{"compound": "calcium iridium carbide Ca3Ir2C", "space_group": "C2/c, #15", "method": "DFT-r2SCAN", "remark": "metallic, and in good metals electrons carry most of the heat", "bulk modulus divided by modulus of rigidity": 3.18, "longitudinal speed of sound [km s⁻¹]": 4.01, "transverse speed of sound [km s⁻¹]": 1.89, "vm [km s⁻¹]": 2.13, "ΘD [K]": 228, "amorphous limit of the lattice thermal conductivity [W/(m·K)]": 0.56}
{"compound": "Ca-Au-Ga compound CaAuGa4", "space_group": "Cmcm, #63", "method": "DFT-r2SCAN", "electric field gradient Vzz at Ca [×10²¹ V/m²]": 1.87, "calcium electric field gradient (EFG) asymmetry parameter": 0.28, "magnitude of the Ca quadrupole coupling constant [MHz]": 1.84, "highest Ca NQR frequency [MHz]": 0.391}
{"compound": "La3Ag", "space_group": "Imm2", "method": "DFT-r2SCAN", "number of 5d electrons per lanthanum atom in filled states": 2.3, "normalized first moment of the occupied La 5d projected density of states about EF [eV]": -0.94, "number of 4f electrons per lanthanum atom in filled states": 0.1, "normalized first moment of the occupied La 4f projected density of states about EF [eV]": -0.69, "number of 4d electrons per silver atom in filled states": 9.7, "normalized first moment of the occupied Ag 4d projected density of states about EF [eV]": -4.95}
{"compound": "Ag2CuHF6", "space_group": "Pmn21", "method": "r2SCAN+U", "ΔE_hull [meV per atom]": 48, "ρ [g/cm^3]": 5.03}
{"compound": "In2SnTe4", "space_group": "P-42m", "method": "r2SCAN+rVV10 shifted to the HSE06 gap", "ordinary index no at 589 nm (E ⊥ c)": 3.14, "real part of the refractive index for E ∥ c at 589 nm": 3.79}
{"compound": "Sr-La-Ir compound Sr2LaIr", "space_group": "Amm2, #38", "method": "r2SCAN+rVV10", "ρλ product along the least favorable axis [×10⁻¹⁶ Ω m²]": 67.6}
{"compound": "La-Mg-Ga compound La3Mg2Ga", "space_group": "Cmmm, #65", "method": "DFT-r2SCAN", "CIE L*": 82, "CIE a*": -2, "colour coordinate b*": 2, "CIE 1976 a,b chroma": 3}
{"compound": "lithium silver barium bromide LiAgBa2Br6", "space_group": "P2_1/c, #14", "method": "DFT-HSE06", "computed energy gap [eV]": 4.47}
{"compound": "C14H16N2O2S", "space_group": "P-1", "method": "r2SCAN+rVV10", "electron effective mass at 3° from the b axis [m_e]": 3.4, "mn* at 9° to the bc-plane normal [m_e]": 4.4}
{"compound": "Rb3H3P2O8", "space_group": "C2/m, #12", "method": "DFT-r2SCAN", "nearest-neighbour H–O distance [Å]": 1.20, "nearest-neighbour P–O distance [Å]": 1.51, "nearest-neighbour Rb–O distance [Å]": 2.84}
{"compound": "Ni-Pt-Au compound Ni2PtAu", "space_group": "Pmmm, #47", "method": "DFT-r2SCAN", "CIE L*": 84, "CIE a*": 2, "colour coordinate b*": 5, "CIE 1976 a,b chroma": 6}
{"compound": "Co-Rh-Ir compound CoRh2Ir9", "space_group": "P4/mmm, #123", "method": "DFT-HSE06", "computed energy gap [eV]": 0.00}
{"compound": "C12H22F3OP", "space_group": "Cc, #9", "method": "r2SCAN+rVV10", "electric field gradient Vzz at P [×10²¹ V/m²]": -1.00, "phosphorus electric field gradient (EFG) asymmetry parameter": 0.13, "electric field gradient Vzz at O [×10²¹ V/m²]": -14.0, "oxygen electric field gradient (EFG) asymmetry parameter": 0.53, "magnitude of the O quadrupole coupling constant [MHz]": 8.68, "highest O NQR frequency [MHz]": 2.48}
{"compound": "calcium silver fluoride Ca2Ag5F12", "space_group": "P-1, #2", "method": "DFT-r2SCAN", "nearest-neighbour Ag–F distance [Å]": 2.08, "nearest-neighbour Ca–F distance [Å]": 2.28}
{"compound": "MgNi2RhB", "space_group": "P4/mmm", "method": "DFT-r2SCAN", "magnitude of the B quadrupole coupling constant [MHz]": 0.090, "highest B NQR frequency [MHz]": 0.045}
{"compound": "zirconium titanium niobium nitride Zr3TiNb3N8", "space_group": "R-3m, #166", "method": "DFT-r2SCAN", "ρλ product along the least favorable axis [×10⁻¹⁶ Ω m²]": 14.0}